| crystal | system | theory | remark | result |
|---|---|---|---|---|
| SiHI₂* on CoSi₂(111) (Si-terminated) with 5.4 Co per nm² pre-adsorbed | supercell area of 1.12 nm² | rev-vdW-DF2 | - | Bader charge on the adsorbate (net) 0.03 e; adsorption-induced work function shift Δφ 0.19 eV; largest harmonic frequency of the adsorbed species 1487 cm^-1 |
| Al- and Mo-codoped o-HfO₂ (Pca2₁), Al at 6.25% and Mo at 3.12% of the cation sublattice | zero external stress, one Hf₂₉Al₂MoO₆₄ SQS supercell, one domain, index 1 for the long axis and 3 for the polar axis, pointing along P relative to fluorite | LDA | not checked against measurements | piezoelectric stress coefficient e33 -1.71 C/m²; piezoelectric stress coefficient e31 -2.00 C/m²; piezoelectric stress coefficient e32 -1.66 C/m²; piezoelectric stress coefficient e15 -0.32 C/m²; piezoelectric stress coefficient e24 0.78 C/m² |
| GaSb (F-43m) at a substitutional N doping level of 5.5×10²⁰ cm⁻³ (Sb-site dopant fraction x = 3.12%) | non-SOC calculation, ordered array of charge-neutral dopants, undoped r2SCAN+rVV10 cell parameters | r2SCAN | not checked against measurements; the doped cell is a semimetal | L-valley energy relative to the conduction band minimum in the undoped host 0.194 eV; Δ-valley energy at 0.81 Γ–X relative to the CBM (undoped) 0.557 eV |
| a-InGaO (In:Ga = 3:1) | O atom (bonded to 2 In and 1 Ga; 3.89 Å from the defect) at an O vacancy (charge +2; the missing O was bonded to 2 In and 2 Ga; nearest metals Ga at 2.3 Å, In at 2.3 Å, Ga at 2.4 Å, In at 2.6 Å and Ga at 3.4 Å) | HSE06 on r²SCAN geometries | such values missed their lab check; a learned potential made the glass; includes a lasting rearrangement of the glass | C_Q(¹⁷O) 5.35 MHz |